{"formula": "Sr2Ni3", "case": "(100) film, about 8 Å thick", "xc": "HSE06", "remark": "doubtful: the cells may be in different spin or electronic states, so their differences needn't come from the stated change", "D(E) averaged from about 0.2 eV below to about 0.2 eV above EF [states/eV per atom]": 0.723}
{"formula": "hexagonal La3RhNi2Sn3 (10-10) surface", "sg": "P-62m", "case": "film 12.8 angstroms in thickness", "xc": "r2SCAN", "D(E) averaged from about 0.2 eV below to about 0.2 eV above EF [states/eV per atom]": 0.491}
{"formula": "orthorhombic ordered Ta0.25Nb0.75O2 (001) surface", "sg": "Immm", "case": "film 3.5 angstroms in thickness", "xc": "r2SCAN", "D(E) averaged from about 0.2 eV below to about 0.2 eV above EF [states/eV per atom]": 0.552}
{"formula": "Ti3TaSn2", "sg": "P-3m1", "case": "(10-10) surface, 16.1 Å film", "xc": "rVV10", "D(E) averaged from about 0.2 eV below to about 0.2 eV above EF [states/eV per atom]": 0.922}
{"formula": "rhombohedral PdNi3 (11-20) surface", "sg": "R-3m", "case": "film 3.9 angstroms in thickness", "xc": "vdW-DF2", "D(E) averaged from about 0.2 eV below to about 0.2 eV above EF [states/eV per atom]": 1.622, "spin polarization near EF [%]": -73.53, "maximum spin magnetic moment on a single atom [Bohr magnetons]": 0.798}
{"formula": "GdPd2Si", "sg": "Pnma", "case": "(100) surface, 11.0 Å film", "xc": "HSE06", "D(E) averaged from about 0.2 eV below to about 0.2 eV above EF [states/eV per atom]": 0.420, "spin polarization near EF [%]": -6.57, "maximum spin magnetic moment on a single atom [Bohr magnetons]": 7.144}
{"formula": "tetragonal ScZrZn2 (110) surface", "sg": "P4/mmm", "case": "film 11.5 angstroms in thickness", "xc": "PBEsol", "D(E) averaged from about 0.2 eV below to about 0.2 eV above EF [states/eV per atom]": 0.857}
{"formula": "orthorhombic ZrPdSb (001) surface", "sg": "Pnma", "case": "film 4.0 angstroms in thickness", "xc": "PBEsol", "D(E) averaged from about 0.2 eV below to about 0.2 eV above EF [states/eV per atom]": 1.357}
{"formula": "Ti4Fe2As3", "sg": "Amm2", "case": "(010) surface, 22.1 Å film", "xc": "PBEsol", "D(E) averaged from about 0.2 eV below to about 0.2 eV above EF [states/eV per atom]": 0.827, "spin polarization near EF [%]": -20.39, "maximum spin magnetic moment on a single atom [Bohr magnetons]": 2.342}
{"formula": "rhombohedral Au2AgZn (11-20) surface", "sg": "R-3m", "case": "film 5.8 angstroms in thickness", "xc": "PBEsol", "D(E) averaged from about 0.2 eV below to about 0.2 eV above EF [states/eV per atom]": 0.380}
{"formula": "rhombohedral Ga4BP4Sb", "sg": "R3m", "xc": "GAM", "D(E) averaged from about 0.2 eV below to about 0.2 eV above EF [states/eV per atom]": 0.080}
{"formula": "W2MoN3", "sg": "P-6m2", "case": "(11-20) surface, 8.5 Å film", "xc": "r2SCAN+rVV10", "D(E) averaged from about 0.2 eV below to about 0.2 eV above EF [states/eV per atom]": 0.446}
{"formula": "Fe2Co2Al7", "sg": "C2/m", "case": "(100) surface, 8.9 Å film", "xc": "r2SCAN", "D(E) averaged from about 0.2 eV below to about 0.2 eV above EF [states/eV per atom]": 0.397, "maximum spin magnetic moment on a single atom [Bohr magnetons]": 3.129}
{"formula": "orthorhombic In2AlN2P (010) surface", "sg": "Imm2", "case": "film 7.5 angstroms in thickness", "xc": "mBEEF", "D(E) averaged from about 0.2 eV below to about 0.2 eV above EF [states/eV per atom]": 0.292}
{"formula": "TaFeSi", "sg": "Pnma", "case": "(100) surface, 9.2 Å film", "xc": "r2SCAN+rVV10", "D(E) averaged from about 0.2 eV below to about 0.2 eV above EF [states/eV per atom]": 0.667, "spin polarization near EF [%]": 10.99, "maximum spin magnetic moment on a single atom [Bohr magnetons]": 2.571}
{"formula": "orthorhombic SrAuAg (110) surface", "sg": "Pnma", "case": "film 7.9 angstroms in thickness", "xc": "r2SCAN+SOC", "D(E) averaged from about 0.2 eV below to about 0.2 eV above EF [states/eV per atom]": 0.404}
{"formula": "monoclinic La2Pd2Au3", "sg": "C2/m", "xc": "SOGGA", "D(E) averaged from about 0.2 eV below to about 0.2 eV above EF [states/eV per atom]": 0.435}
{"formula": "trigonal YScAu2Ge2 (11-20) surface", "sg": "P3m1", "case": "film 4.4 angstroms in thickness", "xc": "PBEsol", "D(E) averaged from about 0.2 eV below to about 0.2 eV above EF [states/eV per atom]": 0.445}
{"formula": "tetragonal Mg5Pt3 (101) surface", "sg": "I4/mcm", "case": "film 11.7 angstroms in thickness", "xc": "HSE12s", "remark": "doubtful", "D(E) averaged from about 0.2 eV below to about 0.2 eV above EF [states/eV per atom]": 0.366}
{"formula": "trigonal Ru5Ni3 (11-20) surface", "sg": "P3m1", "case": "film 6.6 angstroms in thickness", "xc": "r2SCAN", "D(E) averaged from about 0.2 eV below to about 0.2 eV above EF [states/eV per atom]": 1.487}
{"formula": "Au2SnSb", "sg": "R-3m", "case": "(11-20) surface, 14.2 Å film", "xc": "r2SCAN+SOC", "D(E) averaged from about 0.2 eV below to about 0.2 eV above EF [states/eV per atom]": 0.487}
{"formula": "tetragonal Sc8Ta (001) surface", "sg": "I4/mmm", "case": "film 6.7 angstroms in thickness", "xc": "HSE06", "D(E) averaged from about 0.2 eV below to about 0.2 eV above EF [states/eV per atom]": 1.202}
{"formula": "orthorhombic LaY4P5 (100) surface", "sg": "Immm", "case": "film 8.0 angstroms in thickness", "xc": "LDA", "D(E) averaged from about 0.2 eV below to about 0.2 eV above EF [states/eV per atom]": 0.134}
{"formula": "rhombohedral RuPt2Al4", "sg": "R-3m", "xc": "LDA", "D(E) averaged from about 0.2 eV below to about 0.2 eV above EF [states/eV per atom]": 0.266}
{"formula": "hexagonal Rh3Cu (11-20) surface", "sg": "P-6m2", "case": "film 5.3 angstroms in thickness", "xc": "HSE12", "D(E) averaged from about 0.2 eV below to about 0.2 eV above EF [states/eV per atom]": 0.550}
{"formula": "BaPdP", "sg": "P63/mmc", "case": "(11-20) surface, 10.4 Å film", "xc": "r2SCAN", "remark": "doubtful", "D(E) averaged from about 0.2 eV below to about 0.2 eV above EF [states/eV per atom]": 0.730}
{"formula": "rhombohedral Zr2InN (11-20) surface", "sg": "R-3m", "case": "film 8.1 angstroms in thickness", "xc": "r2SCAN+SOC", "D(E) averaged from about 0.2 eV below to about 0.2 eV above EF [states/eV per atom]": 0.542}
{"formula": "trigonal WAlN2", "sg": "P3m1", "xc": "optB88-vdW", "D(E) averaged from about 0.2 eV below to about 0.2 eV above EF [states/eV per atom]": 0.250}
{"formula": "rhombohedral GeSb2Te4 (10-11) surface", "sg": "R-3m", "case": "film 3.7 angstroms in thickness", "xc": "LDA", "D(E) averaged from about 0.2 eV below to about 0.2 eV above EF [states/eV per atom]": 0.573}
{"formula": "trigonal VMoP2", "sg": "P-3m1", "xc": "PBEsol", "D(E) averaged from about 0.2 eV below to about 0.2 eV above EF [states/eV per atom]": 0.438, "avg. Fermi velocity vF [10⁵ m/s]": 3.992, "shear modulus (VRH average) [GPa]": 151.7, "E_VRH [GPa]": 368.0, "elastic stiffness constant C11 [GPa]": 327.0, "elastic stiffness constant C12 [GPa]": 109.0}
{"formula": "MgScNi", "sg": "P-62m", "case": "(10-10) surface, 6.1 Å film", "xc": "optPBE-vdW", "D(E) averaged from about 0.2 eV below to about 0.2 eV above EF [states/eV per atom]": 0.896}
{"formula": "LaCoAl", "sg": "Pbcm", "case": "(100) surface, 5.6 Å film", "xc": "PBEsol", "D(E) averaged from about 0.2 eV below to about 0.2 eV above EF [states/eV per atom]": 0.727}